Relaxed structures from a DFT study of As on Ga's site in free-standing monolayer GaS

They can include metastable forms and reference structures, such as a clean host or a free molecule. Learned potentials proposed many of the starting structures, and made any amorphous part.

A slab (AsGa71S72, charge -1, net moment 1 μB), relaxed in HSE06:
144
Lattice="21.5908 0 0 -10.7954 18.6982 0 0 0 21" pbc="T T F"
S -8.88 17.574 7.754
S 8.98 11.398 7.943
S 12.597 11.395 7.936
S -7.158 14.49 7.896
S 10.766 14.51 7.91
S 8.959 17.614 7.918
S -5.372 17.66 7.941
S 7.175 2.081 8.003
S 10.8 2.075 8.003
S 14.423 2.077 8.031
S 5.376 5.18 8.01
S 8.988 5.181 7.992
S 12.602 5.177 7.999
S 16.21 5.168 8.029
S -3.581 8.282 8.001
S -0.003 8.278 8.038
S 3.579 8.292 7.999
S 7.181 8.288 7.979
S 10.791 8.285 7.967
S 14.404 8.281 7.982
S -5.38 11.395 7.953
S -1.79 11.408 7.988
S 1.794 11.414 7.994
S 5.381 11.41 7.966
S -3.579 14.532 7.954
S 0.008 14.541 7.982
S 3.598 14.544 7.987
S 7.177 14.524 7.966
S -1.788 17.664 7.983
S 1.815 17.664 8
S 5.424 17.67 8.029
S -0.011 2.04 8.103
S 3.528 2.11 8.089
S 18.054 2.087 8.149
S 1.773 5.143 8.133
S -1.78 5.124 8.169
Ga 10.895 18.503 8.843
Ga 12.61 15.541 8.901
Ga -5.386 9.328 9.043
Ga 5.382 9.337 9.044
Ga 8.987 9.331 9.026
Ga 12.595 9.328 9.024
Ga 7.187 12.449 9.024
Ga 10.789 12.442 8.99
Ga 14.402 12.435 8.997
Ga -3.596 12.455 9.028
Ga 3.597 12.462 9.047
Ga -5.394 15.575 8.992
Ga -1.795 15.58 9.038
Ga 8.985 15.565 9.036
Ga -7.209 18.671 8.996
Ga -3.599 18.693 9.047
Ga 5.372 3.112 9.097
Ga 8.987 3.107 9.062
Ga 12.607 3.104 9.075
Ga 16.214 3.108 9.139
Ga 3.587 6.223 9.103
Ga 7.18 6.215 9.06
Ga 10.793 6.216 9.05
Ga 14.406 6.211 9.07
Ga 17.991 6.22 9.118
Ga -1.797 9.334 9.079
Ga 1.792 9.337 9.079
Ga 0.001 12.463 9.052
Ga 1.805 15.582 9.056
Ga 5.403 15.578 9.063
Ga 0.009 18.694 9.061
Ga 3.617 18.694 9.088
Ga 7.239 18.677 9.142
Ga 0.003 6.226 9.186
Ga -1.74 3.055 9.328
Ga 1.726 3.066 9.297
As 0.287 0.265 11.215
Ga 10.783 12.455 11.449
Ga 12.567 15.536 11.355
Ga 3.58 0.006 11.45
Ga 8.983 3.107 11.523
Ga 12.601 3.107 11.536
Ga 7.185 6.222 11.521
Ga 10.791 6.223 11.51
Ga 14.396 6.223 11.531
Ga 8.991 9.342 11.487
Ga 12.589 9.343 11.484
Ga -5.409 9.369 11.503
Ga -1.808 9.369 11.542
Ga 1.798 9.368 11.542
Ga 5.397 9.366 11.504
Ga -3.611 12.476 11.488
Ga -0.005 12.48 11.512
Ga 3.601 12.476 11.509
Ga 7.193 12.468 11.482
Ga 14.381 12.466 11.458
Ga -5.413 15.587 11.454
Ga -1.808 15.587 11.499
Ga 1.799 15.587 11.518
Ga 5.407 15.583 11.526
Ga 8.985 15.643 11.503
Ga -3.615 18.696 11.51
Ga -0.003 18.694 11.522
Ga 3.61 18.693 11.547
Ga 5.36 3.115 11.556
Ga 16.221 3.111 11.596
Ga -3.625 6.286 11.568
Ga 0.004 6.269 11.645
Ga 3.602 6.276 11.556
Ga 7.276 18.659 11.611
Ga -1.678 3.131 11.836
Ga 1.636 3.106 11.792
S -9.072 17.623 12.377
S 8.998 11.421 12.537
S 12.586 11.428 12.526
S 10.806 14.529 12.486
S -7.226 14.553 12.493
S -3.622 14.554 12.543
S -5.421 17.642 12.544
S 3.59 2.029 12.605
S 7.188 2.067 12.588
S 10.787 2.072 12.588
S 14.383 2.072 12.62
S 5.401 5.2 12.611
S 8.994 5.19 12.581
S 12.584 5.194 12.589
S 16.175 5.212 12.633
S 7.198 8.314 12.563
S 10.792 8.31 12.557
S 14.382 8.321 12.566
S -3.632 8.378 12.611
S -0.006 8.387 12.641
S 3.619 8.366 12.604
S 5.404 11.438 12.566
S -5.421 11.454 12.551
S -1.816 11.463 12.576
S 1.798 11.458 12.583
S 3.594 14.544 12.579
S 7.202 14.517 12.555
S -0.013 14.556 12.574
S 5.39 17.645 12.603
S 8.999 17.599 12.643
S -1.813 17.657 12.573
S 1.789 17.656 12.592
S 17.982 2.055 12.673
S -1.865 5.331 12.676
S 1.856 5.317 12.677
S -0.012 2.602 13.246

A slab (AsGa71S72, charge -2), relaxed in HSE06:
144
Lattice="21.5908 0 0 -10.7954 18.6982 0 0 0 21" pbc="T T F"
S 8.848 17.547 7.694
S 7.16 14.493 7.939
S 5.357 17.657 7.946
S 10.775 2.075 8.031
S 14.402 2.079 8.011
S 8.978 5.176 8.036
S 12.593 5.184 8.011
S 16.209 5.187 8.014
S -3.587 8.314 8.012
S 3.584 8.287 8.037
S 7.182 8.282 8.024
S 10.793 8.289 8.002
S 14.403 8.296 8.003
S -5.389 11.428 7.999
S -1.8 11.427 8.026
S 1.79 11.414 8.019
S 5.383 11.4 7.993
S 8.995 11.403 7.982
S 12.606 11.407 7.985
S -0.018 14.546 8.017
S 3.575 14.531 7.982
S 10.844 14.525 8
S -3.616 14.556 8.038
S -9.002 17.626 7.996
S -1.836 17.664 8.039
S 1.775 17.663 8.007
S 0.015 2.103 8.052
S 7.151 2.074 8.078
S 18.055 2.102 8.08
S -1.782 5.196 8.087
S 5.372 5.158 8.078
S 0.005 8.293 8.06
S -7.206 14.55 8.073
S -5.468 17.679 8.141
S 3.524 2.059 8.243
S 1.783 5.133 8.205
Ga 10.6 18.575 8.826
Ga 8.981 15.574 8.938
Ga 7.19 12.447 9.042
Ga 10.803 12.45 9.049
Ga 5.391 15.589 9.02
Ga 7.237 18.658 9.001
Ga 8.969 3.1 9.112
Ga 12.599 3.104 9.078
Ga 16.222 3.108 9.093
Ga -3.583 6.233 9.108
Ga 7.173 6.207 9.111
Ga 10.791 6.216 9.079
Ga 14.411 6.215 9.072
Ga -5.386 9.349 9.067
Ga -1.796 9.343 9.101
Ga 1.794 9.339 9.11
Ga 5.382 9.334 9.083
Ga 8.992 9.334 9.064
Ga 12.601 9.338 9.06
Ga -3.604 12.471 9.087
Ga -0.003 12.467 9.084
Ga 3.594 12.46 9.061
Ga 14.397 12.455 9.077
Ga -1.816 15.585 9.099
Ga 1.792 15.583 9.065
Ga -3.634 18.695 9.148
Ga -0.021 18.691 9.089
Ga 3.601 18.69 9.062
Ga 5.36 3.097 9.203
Ga -0.019 6.228 9.204
Ga 3.591 6.224 9.16
Ga -9.003 15.619 9.179
Ga -5.413 15.583 9.154
Ga -1.731 3.104 9.263
Ga -7.317 18.66 9.286
Ga 1.708 3.05 9.372
As 21.179 0.434 11.113
Ga 9.051 15.599 11.398
Ga 7.284 18.684 11.447
Ga 12.609 3.104 11.539
Ga 16.239 3.108 11.549
Ga 10.798 6.221 11.538
Ga 14.413 6.215 11.533
Ga 8.999 9.348 11.524
Ga 12.601 9.342 11.52
Ga -5.387 9.356 11.526
Ga 5.406 9.376 11.544
Ga -7.179 12.448 11.531
Ga 0.009 12.477 11.544
Ga 3.612 12.481 11.522
Ga 7.218 12.488 11.501
Ga 10.814 12.464 11.506
Ga 1.815 15.589 11.527
Ga 5.416 15.608 11.483
Ga 0.008 18.69 11.549
Ga 3.633 18.691 11.526
Ga 8.982 3.103 11.574
Ga 7.185 6.22 11.573
Ga -3.572 6.256 11.565
Ga 3.613 6.284 11.609
Ga -1.796 9.359 11.565
Ga 1.803 9.364 11.573
Ga -3.596 12.471 11.551
Ga -5.401 15.58 11.614
Ga -1.795 15.584 11.562
Ga -3.602 18.686 11.603
Ga -1.608 2.945 11.729
Ga 5.354 3.096 11.659
Ga -0.035 6.239 11.668
Ga -8.963 15.697 11.668
Ga -7.357 18.606 11.769
Ga 1.653 3.099 11.883
S 9.133 17.68 12.398
S 10.772 14.524 12.543
S 7.237 14.582 12.515
S 17.991 2.012 12.59
S 10.808 2.073 12.611
S 14.405 2.07 12.593
S 9.007 5.194 12.622
S 12.6 5.188 12.597
S 16.195 5.193 12.608
S 7.206 8.322 12.603
S 10.798 8.306 12.588
S 14.397 8.304 12.582
S -3.616 8.352 12.618
S 3.63 8.383 12.648
S -5.388 11.412 12.607
S -1.789 11.449 12.612
S 9.002 11.427 12.572
S 12.596 11.408 12.585
S 1.818 11.461 12.607
S 5.424 11.465 12.587
S -7.171 14.463 12.622
S -3.57 14.529 12.638
S 0.024 14.553 12.606
S 3.625 14.556 12.571
S 5.419 17.649 12.567
S -1.766 17.654 12.636
S 1.821 17.66 12.593
S 3.594 2.058 12.738
S 7.212 2.072 12.672
S 5.409 5.214 12.678
S -1.862 5.283 12.682
S 1.851 5.33 12.698
S 0.003 8.376 12.659
S -5.349 17.644 12.669
S -8.824 17.471 13.005
S -0.011 2.642 13.306

A slab (AsGa71S72, charge -2), relaxed in HSE06:
144
Lattice="21.5908 0 0 -10.7954 18.6982 0 0 0 21" pbc="T T F"
S 8.847 17.55 7.696
S 7.161 14.493 7.934
S 5.355 17.656 7.941
S 0.015 2.104 8.04
S 10.775 2.074 8.024
S 14.401 2.079 8.005
S 8.978 5.175 8.029
S 12.592 5.183 8.004
S 16.208 5.186 8.007
S -3.589 8.314 8.004
S 0.004 8.293 8.05
S 3.583 8.287 8.028
S 7.183 8.281 8.017
S 10.792 8.289 7.996
S 14.402 8.296 7.997
S -5.391 11.429 7.993
S -1.802 11.427 8.02
S 1.789 11.414 8.012
S 5.383 11.4 7.986
S 8.996 11.403 7.977
S 12.604 11.407 7.981
S -0.019 14.546 8.011
S 3.574 14.53 7.976
S 10.843 14.527 7.998
S -3.618 14.556 8.034
S -9.007 17.629 8.002
S -1.837 17.663 8.033
S 1.773 17.662 8
S 7.15 2.073 8.071
S 18.051 2.1 8.065
S -1.784 5.2 8.076
S 5.372 5.157 8.069
S -7.208 14.551 8.071
S -5.471 17.679 8.138
S 3.524 2.057 8.238
S 1.782 5.132 8.197
Ga 10.594 18.584 8.829
Ga 8.98 15.573 8.935
Ga 7.189 12.446 9.036
Ga 10.802 12.451 9.046
Ga 5.389 15.586 9.013
Ga 7.231 18.661 8.995
Ga 8.969 3.099 9.105
Ga 12.598 3.104 9.072
Ga 16.222 3.108 9.085
Ga -3.585 6.235 9.102
Ga 7.173 6.206 9.103
Ga 10.791 6.215 9.072
Ga 14.41 6.215 9.066
Ga -5.386 9.349 9.061
Ga -1.797 9.342 9.093
Ga 1.793 9.337 9.101
Ga 5.381 9.333 9.075
Ga 8.991 9.333 9.058
Ga 12.6 9.338 9.055
Ga -3.606 12.47 9.082
Ga -0.005 12.466 9.077
Ga 3.593 12.459 9.054
Ga 14.396 12.455 9.074
Ga -1.817 15.584 9.094
Ga 1.79 15.582 9.059
Ga -3.635 18.695 9.142
Ga -0.023 18.69 9.083
Ga 3.598 18.689 9.056
Ga -1.735 3.111 9.244
Ga 5.359 3.097 9.196
Ga -0.019 6.23 9.196
Ga 3.591 6.223 9.15
Ga -9.005 15.619 9.179
Ga -5.415 15.583 9.151
Ga -7.318 18.66 9.285
Ga 1.706 3.05 9.364
As 21.194 0.423 11.128
Ga 9.049 15.595 11.394
Ga 7.268 18.681 11.443
Ga 12.609 3.104 11.532
Ga 16.242 3.107 11.541
Ga 10.798 6.22 11.532
Ga 14.414 6.214 11.526
Ga 8.998 9.347 11.518
Ga 12.601 9.341 11.515
Ga -5.386 9.353 11.52
Ga 5.406 9.375 11.535
Ga -7.178 12.446 11.527
Ga -3.597 12.47 11.545
Ga 0.008 12.475 11.537
Ga 3.61 12.478 11.515
Ga 7.217 12.486 11.495
Ga 10.813 12.464 11.503
Ga 1.813 15.587 11.521
Ga 5.413 15.603 11.477
Ga 0.007 18.689 11.542
Ga 3.628 18.69 11.519
Ga 8.982 3.102 11.567
Ga 7.184 6.219 11.565
Ga -3.567 6.251 11.559
Ga 3.613 6.283 11.598
Ga -1.797 9.356 11.558
Ga 1.801 9.361 11.564
Ga -5.4 15.578 11.611
Ga -1.796 15.583 11.557
Ga -3.601 18.686 11.597
Ga -1.595 2.897 11.706
Ga 5.355 3.096 11.652
Ga -0.04 6.235 11.66
Ga -8.961 15.694 11.668
Ga -7.353 18.605 11.769
Ga 1.654 3.101 11.878
S 9.122 17.679 12.391
S 10.771 14.524 12.542
S 7.235 14.579 12.511
S 17.991 2.008 12.585
S 10.808 2.072 12.604
S 14.406 2.069 12.586
S 9.007 5.194 12.614
S 12.6 5.187 12.591
S 16.196 5.191 12.6
S -3.615 8.349 12.611
S 7.205 8.321 12.595
S 10.798 8.305 12.583
S 14.397 8.302 12.576
S 3.629 8.382 12.639
S -5.388 11.409 12.601
S -1.79 11.446 12.605
S 9.001 11.426 12.566
S 12.596 11.406 12.581
S 1.817 11.458 12.599
S 5.423 11.463 12.58
S -7.17 14.459 12.62
S -3.57 14.527 12.633
S 0.023 14.551 12.6
S 3.623 14.553 12.565
S 5.413 17.644 12.561
S -1.767 17.652 12.63
S 1.819 17.659 12.588
S 3.595 2.059 12.733
S 7.212 2.072 12.666
S 5.409 5.214 12.669
S -1.861 5.271 12.666
S 1.851 5.331 12.686
S 0.002 8.373 12.65
S -5.346 17.643 12.666
S -8.816 17.466 13.009
S -0.007 2.649 13.304

A slab (AsGa71S72, charge +2), relaxed in rev-vdW-DF2:
144
Lattice="21.6599 0 0 -10.83 18.7581 0 0 0 21" pbc="T T F"
S 3.642 2.102 8.138
S 18.018 2.102 8.139
S 10.83 14.552 8.14
S 7.235 2.086 8.198
S 10.829 2.084 8.204
S 14.424 2.086 8.197
S 0 2.175 8.172
S -1.813 5.228 8.181
S 1.812 5.228 8.181
S 5.424 5.222 8.198
S 9.028 5.212 8.204
S 12.631 5.212 8.204
S 16.235 5.222 8.197
S -3.613 8.342 8.205
S 0 8.34 8.2
S 3.612 8.342 8.205
S 7.22 8.336 8.204
S 10.83 8.333 8.204
S 14.439 8.337 8.204
S 9.019 11.449 8.198
S 12.64 11.449 8.199
S -5.412 11.458 8.205
S -1.805 11.463 8.205
S 1.804 11.463 8.205
S 5.412 11.458 8.205
S -7.209 14.574 8.181
S -3.608 14.588 8.201
S 0 14.589 8.205
S 3.607 14.588 8.2
S 7.209 14.574 8.182
S -8.946 17.67 8.172
S -5.396 17.713 8.181
S -1.8 17.715 8.205
S 1.799 17.715 8.205
S 5.396 17.714 8.18
S 8.946 17.67 8.169
Ga -0.001 -0.001 8.711
Ga 3.69 0.054 9.248
Ga 17.97 0.052 9.247
Ga 1.891 3.168 9.248
Ga 19.768 3.169 9.249
Ga 9.032 15.537 9.249
Ga 12.629 15.535 9.249
Ga 7.244 0.006 9.292
Ga 10.83 0.006 9.303
Ga 14.416 0.006 9.292
Ga 5.453 3.148 9.279
Ga 9.039 3.136 9.3
Ga 12.621 3.135 9.3
Ga 16.205 3.149 9.279
Ga -0.001 6.267 9.283
Ga 3.628 6.27 9.292
Ga 7.235 6.259 9.3
Ga 10.83 6.252 9.302
Ga 14.425 6.26 9.3
Ga 18.032 6.269 9.292
Ga -1.806 9.384 9.299
Ga 1.806 9.384 9.299
Ga 5.42 9.376 9.303
Ga 9.026 9.362 9.3
Ga 12.634 9.362 9.3
Ga 16.239 9.376 9.303
Ga -3.606 12.501 9.299
Ga 0 12.505 9.301
Ga 3.606 12.501 9.299
Ga 7.214 12.481 9.293
Ga 10.829 12.46 9.28
Ga 14.446 12.481 9.293
Ga -5.403 15.624 9.283
Ga -1.8 15.63 9.299
Ga 1.799 15.63 9.299
Ga 5.402 15.624 9.282
As -0.001 -0.001 11.607
Ga 3.683 0.065 11.699
Ga 17.977 0.063 11.699
Ga 5.452 3.148 11.747
Ga 16.206 3.148 11.747
Ga 1.896 3.157 11.699
Ga 19.764 3.157 11.7
Ga -0.001 6.257 11.741
Ga 10.829 12.462 11.748
Ga 9.044 15.538 11.7
Ga 12.616 15.537 11.7
Ga -5.412 15.63 11.741
Ga 5.411 15.63 11.74
Ga 7.232 0.009 11.757
Ga 10.83 0.006 11.766
Ga 14.428 0.009 11.757
Ga 9.037 3.134 11.762
Ga 12.622 3.134 11.762
Ga 3.624 6.258 11.757
Ga 7.233 6.259 11.762
Ga 10.83 6.252 11.765
Ga 14.426 6.259 11.762
Ga 18.036 6.258 11.757
Ga -1.806 9.38 11.76
Ga 1.806 9.38 11.76
Ga 5.42 9.376 11.766
Ga 9.026 9.364 11.762
Ga 12.634 9.364 11.763
Ga 16.239 9.375 11.766
Ga -3.61 12.503 11.76
Ga 0 12.505 11.763
Ga 3.609 12.503 11.76
Ga 7.222 12.49 11.757
Ga 14.438 12.49 11.758
Ga -1.803 15.632 11.76
Ga 1.803 15.631 11.76
S -0.001 1.991 12.73
S -9.106 17.762 12.73
S 9.105 17.763 12.732
S 3.62 2.091 12.847
S 18.038 2.09 12.846
S -1.792 5.178 12.839
S 1.792 5.178 12.838
S 0 8.32 12.848
S -7.242 14.617 12.84
S -3.625 14.598 12.848
S 3.624 14.598 12.847
S 7.241 14.617 12.838
S 10.829 14.577 12.847
S -5.451 17.721 12.839
S 5.45 17.721 12.839
S 7.221 2.086 12.851
S 10.83 2.085 12.862
S 14.438 2.086 12.851
S 5.418 5.21 12.851
S 9.026 5.211 12.861
S 12.634 5.211 12.86
S 16.242 5.21 12.852
S -3.607 8.329 12.855
S 3.607 8.329 12.855
S 7.221 8.336 12.862
S 10.83 8.336 12.861
S 14.439 8.336 12.862
S -5.421 11.469 12.856
S -1.807 11.462 12.855
S 1.807 11.462 12.855
S 5.42 11.469 12.855
S 9.026 11.46 12.852
S 12.633 11.461 12.852
S 0 14.592 12.855
S -1.813 17.717 12.855
S 1.813 17.717 12.855

A slab (AsGa71S72, charge +1, net moment 1 μB), relaxed in rev-vdW-DF2:
144
Lattice="21.6599 0 0 -10.83 18.7581 0 0 0 21" pbc="T T F"
S 3.642 2.102 8.047
S 7.244 2.089 8.097
S 10.845 2.086 8.119
S 14.445 2.082 8.138
S 18.037 2.064 8.142
S 0.007 2.154 8.07
S -1.812 5.218 8.113
S 1.818 5.244 8.079
S 5.431 5.229 8.097
S 9.039 5.219 8.113
S 12.642 5.212 8.129
S 16.245 5.207 8.137
S -3.614 8.336 8.131
S -0.002 8.343 8.116
S 7.229 8.349 8.119
S 10.835 8.342 8.129
S 14.441 8.338 8.134
S 3.618 8.353 8.111
S -5.417 11.46 8.131
S -1.806 11.463 8.124
S 1.807 11.469 8.126
S 5.419 11.474 8.131
S 9.026 11.469 8.138
S 12.632 11.465 8.138
S -7.217 14.58 8.114
S -3.606 14.585 8.117
S 0.005 14.589 8.126
S 3.618 14.594 8.144
S 10.806 14.589 8.143
S -8.961 17.687 8.072
S -5.379 17.711 8.079
S -1.787 17.714 8.112
S 1.816 17.714 8.131
S 7.23 14.606 8.173
S 5.433 17.716 8.173
S 9.034 17.721 8.218
Ga 0.088 0.052 9.004
Ga 3.672 0.027 9.133
Ga 1.859 3.166 9.132
Ga 7.247 0.007 9.191
Ga 10.84 0.003 9.214
Ga 14.434 0.003 9.237
Ga 5.448 3.145 9.173
Ga 9.044 3.136 9.203
Ga 12.637 3.131 9.223
Ga 16.231 3.131 9.235
Ga 19.825 3.145 9.185
Ga 0.005 6.262 9.194
Ga 3.629 6.272 9.191
Ga 7.238 6.264 9.203
Ga 10.838 6.257 9.218
Ga 14.438 6.255 9.228
Ga 18.043 6.259 9.223
Ga -1.806 9.382 9.217
Ga 1.808 9.384 9.21
Ga 5.423 9.386 9.214
Ga 9.03 9.379 9.223
Ga 12.636 9.376 9.228
Ga 16.243 9.378 9.228
Ga -3.608 12.503 9.218
Ga -0.001 12.505 9.219
Ga 3.609 12.505 9.227
Ga 7.219 12.499 9.237
Ga 10.828 12.492 9.236
Ga 14.442 12.496 9.223
Ga -5.405 15.632 9.194
Ga -1.799 15.632 9.211
Ga 1.804 15.631 9.227
Ga 12.636 15.596 9.186
Ga 18.031 0.015 9.291
Ga 5.408 15.628 9.258
Ga 9.028 15.608 9.292
Ga 3.686 0.058 11.582
Ga 5.452 3.148 11.636
Ga 19.795 3.134 11.639
Ga 1.892 3.162 11.581
Ga 12.611 15.576 11.64
Ga 7.232 0.009 11.654
Ga 10.821 0.003 11.675
Ga 14.404 -0.001 11.697
Ga 9.039 3.136 11.664
Ga 12.632 3.132 11.684
Ga 16.228 3.128 11.698
Ga 0.006 6.249 11.653
Ga 18.045 6.249 11.686
Ga 3.624 6.258 11.654
Ga 7.235 6.26 11.664
Ga 10.835 6.256 11.679
Ga 14.437 6.255 11.689
Ga -1.808 9.376 11.677
Ga 1.802 9.373 11.671
Ga 5.413 9.37 11.675
Ga 9.028 9.374 11.684
Ga 12.636 9.375 11.689
Ga 16.242 9.377 11.689
Ga -3.614 12.504 11.678
Ga -0.009 12.5 11.679
Ga 3.598 12.493 11.688
Ga 7.202 12.474 11.696
Ga 10.823 12.491 11.699
Ga 14.435 12.502 11.686
Ga -5.416 15.639 11.653
Ga -1.812 15.632 11.671
Ga 1.788 15.627 11.688
Ga 5.385 15.615 11.717
As 10.784 18.73 11.672
Ga 8.977 15.591 11.754
Ga 7.16 18.737 11.753
S 0.052 2.058 12.668
S 3.632 2.097 12.724
S 7.225 2.09 12.745
S 1.81 5.19 12.739
S 5.423 5.212 12.746
S -5.43 17.731 12.74
S -9.02 17.774 12.668
S 10.826 2.086 12.769
S 14.431 2.084 12.788
S 18.052 2.087 12.798
S -1.785 5.182 12.759
S 9.027 5.212 12.764
S 12.635 5.212 12.779
S 16.246 5.21 12.784
S -3.606 8.329 12.777
S -0.001 8.317 12.759
S 3.605 8.323 12.762
S 7.22 8.333 12.769
S 10.831 8.336 12.779
S 14.441 8.337 12.783
S 1.792 11.449 12.772
S 5.398 11.441 12.783
S -5.419 11.47 12.777
S -1.813 11.458 12.772
S 9.021 11.456 12.788
S 12.635 11.465 12.784
S 7.181 14.546 12.814
S -7.235 14.621 12.76
S -3.627 14.598 12.76
S -0.019 14.585 12.773
S 3.582 14.573 12.793
S 10.833 14.591 12.799
S -1.819 17.719 12.762
S 1.777 17.712 12.783
S 5.357 17.704 12.814
S 8.847 17.614 12.953

A slab (AsGa71S72), relaxed in rev-vdW-DF2:
144
Lattice="21.6599 0 0 -10.83 18.7581 0 0 0 21" pbc="T T F"
S 10.83 14.543 7.826
S -8.954 17.661 7.814
S 8.954 17.662 7.814
S 7.205 8.309 7.942
S 10.83 8.308 7.928
S 14.454 8.309 7.942
S -5.393 11.434 7.92
S 5.394 11.434 7.921
S 9.012 11.426 7.893
S 12.647 11.426 7.893
S -7.181 14.543 7.865
S 7.181 14.544 7.865
S -3.596 14.585 7.929
S 0 14.59 7.946
S 3.596 14.585 7.928
S -5.407 17.724 7.934
S 5.407 17.724 7.934
S 7.198 2.089 7.982
S 10.83 2.083 7.97
S 14.462 2.089 7.982
S 5.396 5.195 7.985
S 9.017 5.196 7.961
S 12.643 5.196 7.961
S 16.263 5.195 7.985
S -3.588 8.309 7.968
S 0 8.302 8.005
S 3.588 8.309 7.968
S -1.796 11.448 7.955
S 1.797 11.448 7.956
S -1.806 17.724 7.959
S 1.806 17.724 7.959
S 3.549 2.123 8.057
S 18.111 2.123 8.056
S -1.777 5.143 8.116
S 1.777 5.143 8.117
S 0 1.993 8.152
Ga 9.007 15.579 8.895
Ga 12.653 15.578 8.895
Ga 10.83 18.506 8.914
Ga 10.83 6.236 9.042
Ga -5.402 9.358 9.033
Ga 5.402 9.358 9.034
Ga 9.021 9.352 9.011
Ga 12.639 9.352 9.011
Ga -3.606 12.497 9.024
Ga 0 12.505 9.043
Ga 3.606 12.497 9.024
Ga 7.208 12.474 8.987
Ga 10.83 12.469 8.957
Ga 14.452 12.473 8.986
Ga -5.413 15.622 8.996
Ga -1.803 15.632 9.036
Ga 1.803 15.632 9.036
Ga 5.413 15.622 8.996
Ga -7.224 18.752 9.007
Ga 7.224 18.752 9.007
Ga 7.217 0.001 9.055
Ga 10.83 0.001 9.057
Ga 14.443 0.001 9.054
Ga 5.4 3.127 9.102
Ga 9.019 3.12 9.062
Ga 12.641 3.12 9.062
Ga 16.26 3.128 9.102
Ga 3.606 6.242 9.102
Ga 7.21 6.236 9.056
Ga 14.45 6.236 9.056
Ga 18.053 6.242 9.101
Ga -1.8 9.369 9.071
Ga 1.801 9.369 9.071
Ga 0 6.252 9.176
Ga -1.761 3.081 9.298
Ga 1.76 3.08 9.298
Ga 9.039 15.568 11.346
Ga 12.622 15.566 11.345
As 0.002 0.089 11.421
Ga 7.226 12.5 11.448
Ga 10.83 12.472 11.418
Ga 14.434 12.5 11.447
Ga 3.611 0.044 11.464
Ga 7.205 0.006 11.516
Ga 10.83 0.003 11.517
Ga 14.455 0.006 11.516
Ga 18.05 0.045 11.464
Ga 9.02 3.122 11.523
Ga 12.64 3.122 11.523
Ga 7.218 6.247 11.517
Ga 10.83 6.243 11.502
Ga 14.442 6.247 11.517
Ga -5.424 9.398 11.492
Ga -1.811 9.407 11.532
Ga 1.811 9.408 11.533
Ga 5.424 9.398 11.493
Ga 9.026 9.365 11.47
Ga 12.634 9.365 11.47
Ga -3.619 12.52 11.484
Ga 0 12.526 11.502
Ga 3.619 12.52 11.484
Ga -5.431 15.632 11.455
Ga -1.81 15.641 11.496
Ga 1.81 15.641 11.496
Ga 5.431 15.632 11.455
Ga 5.394 3.137 11.562
Ga 16.265 3.138 11.561
Ga -3.631 6.308 11.552
Ga 0 6.307 11.632
Ga 3.631 6.308 11.553
Ga -1.692 3.175 11.792
Ga 1.691 3.174 11.792
S -9.105 17.667 12.437
S 9.107 17.67 12.437
S 9.033 11.462 12.537
S 12.627 11.462 12.537
S -7.251 14.595 12.523
S 7.252 14.596 12.523
S 10.83 14.571 12.481
S 7.217 2.079 12.621
S 10.83 2.082 12.611
S 14.443 2.079 12.621
S 5.426 5.226 12.64
S 9.029 5.21 12.605
S 12.631 5.211 12.605
S 16.234 5.227 12.64
S 7.227 8.347 12.583
S 10.83 8.338 12.573
S 14.433 8.347 12.583
S -3.638 8.401 12.624
S 3.638 8.401 12.624
S -5.435 11.49 12.57
S -1.816 11.506 12.596
S 1.816 11.506 12.596
S 5.435 11.49 12.57
S -3.632 14.607 12.569
S 0 14.61 12.591
S 3.633 14.607 12.569
S -5.462 17.704 12.571
S -1.816 17.717 12.599
S 1.817 17.717 12.599
S 5.462 17.705 12.571
S 3.611 2.058 12.661
S 18.048 2.059 12.661
S -1.863 5.344 12.7
S 1.862 5.343 12.701
S 0 8.42 12.66
S -0.001 2.55 13.186
